Computed values

- GaN(10-10) with OH singly capping each uppermost Ga and H singly capping each uppermost N, at an adsorbed HF loading of 6.1 per nm², 0.99 nm² surface cell: r2SCAN+rVV10 (remark: a rebuilt layer, which a real surface needn't reach; from a provisional projection) mean F-Ga ICOHP (added F bonded to 1 Ga) -6.00 eV, mean F-Ga bond order ICOBI (added F bonded to 1 Ga) 0.53
- non-crystalline Al$_2$O$_3$ layer over a non-crystalline InGaZn$_4$O$_7$ underlayer, O atom (bonded to 1 H at 0.97 Å, 1 Ga at 1.88 Å, 1 Zn at 1.96 Å and 1 In at 2.30 Å; bonded to the added H; 4.2 Å into the amorphous InGaZn4O7 from the interface) at C on O's site with added H (charge +7; 2.8 Å into the amorphous InGaZn4O7 from the interface) in a stack: PBEsol ΔSCF on HSE06 geometries (remark: atoms' shifts narrowly missed their lab check; one small model of the interface; includes a wider rearrangement of the stack; an unsure alignment; atoms move off their sites) core-level O 1s binding-energy shift (relative to the same atom without the defect) 2.92 eV, initial-state part of the O 1s shift (relative to the same atom without the defect) 2.32 eV, final-state (screening) part of the O 1s shift (relative to the same atom without the defect) 0.60 eV